Computed values

Sc2Pd3Sn2 in #160, neutral Pd monovacancy (V_Pd) (14-fold site), supercell size: 28 atoms, reference: pure elements | DFT (PBEsol) | formation energy 1.00 eV
PtPd14Cu in Amm2, neutral Pt-on-Pd antisite (site 3 of 7), 48-atom cell, from the pure elements | DFT (PBEsol) | formation energy -0.09 eV